Calculated properties

We ran r²SCAN on Ti2Ag (space group I4/mmm) and found that its reflectivity at 450 nm is 60 %, its reflectivity at 550 nm is 61 %, its reflectivity at 633 nm is 60 % and its reflectivity at 650 nm is 60 %.

We ran r²SCAN on Mg8Ir2Pt (space group Immm) and found that its reflectivity at 450 nm is 55 %, its reflectivity at 550 nm is 60 %, its reflectivity at 633 nm is 64 % and its reflectivity at 650 nm is 65 %.

We ran r²SCAN on Sc5Pd2Ga5 (space group Immm) and found that its reflectivity at 450 nm is 54 %, its reflectivity at 550 nm is 53 %, its reflectivity at 633 nm is 53 % and its reflectivity at 650 nm is 53 %.

When Ta2NbRh (space group Ama2) is calculated with r²SCAN, the reflectivity at 450 nm is 68 %, the reflectivity at 550 nm is 65 %, the reflectivity at 633 nm is 65 % and the reflectivity at 650 nm is 66 %.

When MgNi6Sn6 (space group P6/mmm) is calculated with r²SCAN, the reflectivity at 450 nm is 48 %, the reflectivity at 550 nm is 50 %, the reflectivity at 633 nm is 53 % and the reflectivity at 650 nm is 53 %.

When BaPd2SnBi (space group P21/m) is calculated with r2SCAN+rVV10, the reflectivity at 450 nm is 37 %, the reflectivity at 550 nm is 53 %, the reflectivity at 633 nm is 61 % and the reflectivity at 650 nm is 61 %.

When MgZrInGa (space group Pmmm) is calculated with r²SCAN, the reflectivity at 450 nm is 57 %, the reflectivity at 550 nm is 55 %, the reflectivity at 633 nm is 54 % and the reflectivity at 650 nm is 54 %.

When RuZn5 (space group Immm) is calculated with r²SCAN, the reflectivity at 450 nm is 46 %, the reflectivity at 550 nm is 42 %, the reflectivity at 633 nm is 43 % and the reflectivity at 650 nm is 44 %.

We ran r²SCAN on La8Mg2Zn (space group C2/m) and found that its reflectivity at 450 nm is 65 %, its reflectivity at 550 nm is 70 %, its reflectivity at 633 nm is 69 % and its reflectivity at 650 nm is 69 %.

When YMg2Au (space group Cmcm) is calculated with r²SCAN, the reflectivity at 450 nm is 70 %, the reflectivity at 550 nm is 67 %, the reflectivity at 633 nm is 68 % and the reflectivity at 650 nm is 68 %.

When LiY4ZnAl2 (space group R-3m) is calculated with r²SCAN, the reflectivity at 450 nm is 52 %, the reflectivity at 550 nm is 51 %, the reflectivity at 633 nm is 53 % and the reflectivity at 650 nm is 53 %.

We ran r²SCAN on GdPd3 (space group Pm-3m) and found that its reflectivity at 450 nm is 58 %, its reflectivity at 550 nm is 48 %, its reflectivity at 633 nm is 40 % and its reflectivity at 650 nm is 39 %.

We ran r2SCAN+rVV10 on La2ScZrSb4 (space group P2/m) and found that its reflectivity at 450 nm is 42 %, its reflectivity at 550 nm is 42 %, its reflectivity at 633 nm is 44 % and its reflectivity at 650 nm is 44 %.

When Hf4MoPd (space group P4/mmm) is calculated with r²SCAN, the reflectivity at 450 nm is 55 %, the reflectivity at 550 nm is 50 %, the reflectivity at 633 nm is 52 % and the reflectivity at 650 nm is 53 %.

When BaSn4 (space group Cmcm) is calculated with r²SCAN, the reflectivity at 450 nm is 69 %, the reflectivity at 550 nm is 72 %, the reflectivity at 633 nm is 73 % and the reflectivity at 650 nm is 74 %.

We ran r²SCAN on Na2Mg2F7 (space group Fd-3m) and found that its reflectivity at 450 nm is 1 %, its reflectivity at 550 nm is 0.0 %, its reflectivity at 633 nm is 0.0 % and its reflectivity at 650 nm is 0.0 %.

We ran r²SCAN on RhAuGe2 (space group R-3m) and found that its reflectivity at 450 nm is 49 %, its reflectivity at 550 nm is 47 %, its reflectivity at 633 nm is 48 % and its reflectivity at 650 nm is 47 %.

When Ta3Ag (space group Cmmm) is calculated with r²SCAN, the reflectivity at 450 nm is 50 %, the reflectivity at 550 nm is 58 %, the reflectivity at 633 nm is 67 % and the reflectivity at 650 nm is 68 %.

We ran r²SCAN on TiNbAs (space group Pnma) and found that its reflectivity at 450 nm is 50 %, its reflectivity at 550 nm is 54 %, its reflectivity at 633 nm is 57 % and its reflectivity at 650 nm is 57 %.

When Nb2CoAl3 (space group P63/mmc) is calculated with r²SCAN, the reflectivity at 450 nm is 51 %, the reflectivity at 550 nm is 52 %, the reflectivity at 633 nm is 53 % and the reflectivity at 650 nm is 53 %.

When Ag6ZnSb (space group P4/mmm) is calculated with r²SCAN, the reflectivity at 450 nm is 57 %, the reflectivity at 550 nm is 71 %, the reflectivity at 633 nm is 78 % and the reflectivity at 650 nm is 79 %.

When NiIr3 (space group P-6m2) is calculated with r²SCAN, the reflectivity at 450 nm is 67 %, the reflectivity at 550 nm is 68 %, the reflectivity at 633 nm is 69 % and the reflectivity at 650 nm is 70 %.

When HoGa2 (space group P6/mmm) is calculated with r²SCAN, the reflectivity at 450 nm is 43 %, the reflectivity at 550 nm is 46 %, the reflectivity at 633 nm is 52 % and the reflectivity at 650 nm is 53 %.

We ran r²SCAN on CePd2P2 (space group I4/mmm) and found that its reflectivity at 450 nm is 40 %, its reflectivity at 550 nm is 50 %, its reflectivity at 633 nm is 49 % and its reflectivity at 650 nm is 50 %.